tetragonal Mo$_3$B$_2$ (space group P4/mbm), Nb dopant on a Mo site (NbMo) (12-fold site), 1 in 18
functional: PBEsol
ΔE$_{sub}$: -0.23 eV

Pt4CuAl3 (space group Fmmm), (100) surface, 9.9 Å film
functional: LDA
remark: doubtful: it includes the strain energy of another functional's geometry
surface energy: 2.22 J m-2

monoclinic InCu$_3$Au$_4$ (space group C2/m), neutral antisite Au on the In sublattice (AuIn), 32-atom cell, from the pure elements
functional: PBEsol
remark: doubtful: it relaxed to a cell whose proportions differ from the given one's by over 8%
energy of formation: 0.42 eV

rhombohedral Rh$_2$V$_3$Ta$_3$ (space group R32), (10$\bar{1}$0) slab, 6.0 Å film
functional: r²SCAN
work function φ: 4.08 eV